DFT results

r2SCAN+rVV10 predicts that TiAl(101)/NiSi2(110) (remark: this method failed its lab check) has a work of separation of 3.24 J/m², a work of adhesion (at most twice the metal's surface energy) of 3.24 J/m² and a contact angle of 54 degrees.

r2SCAN+rVV10 gives a Sc2Te3(001)/AgInSe2(110) stack a work of separation of 0.86 J/m², a shortest distance across of 2.74 Å and an interface dipole of -0.19 eV.

r2SCAN+rVV10 gives a trigonal La2O3(01-11)/WO3(001) stack a work of separation of 0.38 J/m², a shortest distance across of 2.47 Å and an interface dipole of -1.51 eV.

r2SCAN+rVV10 gives a FeCo(110)/Ta4AlC3(0001) stack a work of separation of 5.04 J/m², a shortest distance across of 2.50 Å and a contact potential of 0.29 eV.

r2SCAN+rVV10 predicts that Hf(0001)/Ta2C(0001) has a work of separation of 4.60 J/m², a work of adhesion (at most twice the metal's surface energy) of 4.33 J/m², a contact angle of 0 degrees and a spacing of 2.55 Å.

r2SCAN+rVV10 gives a SiO2(001) [I-42d]/MgO(100) stack a work of separation of 1.61 J/m², a shortest distance across of 1.65 Å and an interface dipole of 3.67 eV.

r2SCAN+rVV10 predicts that P63/mmc Pr(0001) on I4/mmm Mn2Au(103) has a work of separation of 2.57 J/m², a shortest distance across of 2.93 Å and a contact potential of -1.11 eV.

r2SCAN+rVV10 gives a PtSe2(0001)/CaMg2Sb2(0001) stack (remark: this method failed a lab check: work of separation) a work of separation of 0.47 J/m².